First-principles data

| Formula | Symmetry | Theory | ε′(633 nm) | Imaginary permittivity ε″ at 633 nm |
|---|---|---|---|---|
| CaYAu2 | Amm2 | r2SCAN | -6.1 | 9.3 |
| Mg2ScS3 | P-3m1 | r2SCAN | 3.2 | 1.0 |
| Hf2NiAu3 | P4mm | r2SCAN | 15 | 15 |
| La2Cu3Ga | Imm2 | r2SCAN | -7.3 | 13 |
| LaPtSn3 | Cmmm | r2SCAN | 3.9 | 20 |
| Nb3WIr4 | Pmmm | r2SCAN | 12 | 24 |
| La4O3N | Pm-3m | r2SCAN | -3.6 | 1.5 |
| Nb2RhPd6 | C2/m | r2SCAN | 4.2 | 31 |
| LaSnOS2 | P4/nmm | r2SCAN | 5.1 | 5.2 |
| Mg2RuIrP2 | Ibam | r2SCAN | 3.4 | 9.4 |
| SrRhInSn | R3m | r2SCAN | -4.1 | 12 |
| TiPt2Cu | Pmmn | r2SCAN | 7.7 | 28 |
| Mn5NiRh4 | P4/mmm | r2SCAN | -6.4 | 19 |
| K2InSb | Pbcm | r²SCAN+rVV10 | 9.4 | 7.6 |
| Y2Pd3AuGe4 | P-4m2 | r2SCAN | -5.2 | 13 |
| BaCaPdSi3 | Fmmm | r2SCAN | 2.4 | 9.1 |
| Ti3TaGa2C2 | P3m1 | r2SCAN | 5.6 | 20 |
| Co2NiCu | R-3m | r2SCAN | -11 | 22 |
| Pd6AuAl2 | C2/m | r2SCAN | -7.0 | 19 |
| Y3Mg3RhCu2 | P-62m | r2SCAN | -8.3 | 14 |
| Ta8Co | I4/mmm | r2SCAN | -5.3 | 24 |
| CaMgPd6 | P4/mmm | r2SCAN | -2.7 | 16 |
| AgPu2S4 | Fd-3m | r²SCAN+rVV10 | 7.4 | 3.6 |
| Ti3MoPt | Cmcm | r2SCAN | 2.2 | 37 |